First-principles data

AlRu [Pm-3m], freestanding 0.75 nm thick membrane with (100) surface orientation, made, 5 atomic layers, symmetric Al termination by DFT-r2SCAN → optimized spacing between layers 1 and 2, counted from the top surface 1.232 Å, optimized spacing between layers 2 and 3, counted from the top surface 1.549 Å, optimized spacing between layers 3 and 4, counted from the top surface 1.549 Å
MoP [P-6m2], freestanding 0.56 nm thick membrane with (10-10) surface orientation, made, thickness: 4 atomic layers, surfaces: nonequivalent, top termination: P by DFT-r2SCAN → optimized spacing between layers 1 and 2, counted from the top surface 1.026 Å, optimized spacing between layers 2 and 3, counted from the top surface 1.857 Å, optimized spacing between layers 3 and 4, counted from the top surface 0.674 Å
AlCo [Pm-3m], freestanding 1.8 nm thick membrane with (110) surface orientation, made, 9 monolayers by DFT-PBEsol → optimized spacing between layers 1 and 2, counted from the top surface 2.013 Å, optimized spacing between layers 2 and 3, counted from the top surface 1.991 Å, optimized spacing between layers 3 and 4, counted from the top surface 1.996 Å
Al2Cu [I4/mcm], freestanding 1.84 nm thick membrane with (110) surface orientation, made, 17-layer slab, Al-terminated on both sides, outermost Al–Al interlayer spacing 1.35 Å before relaxation, ordered H adlayer on the top surface at 4.9 atoms/nm² by DFT-r2SCAN → optimized spacing between layers 1 and 2, counted from the top surface 1.411 Å, optimized spacing between layers 2 and 3, counted from the top surface 0.688 Å, optimized spacing between layers 3 and 4, counted from the top surface 0.805 Å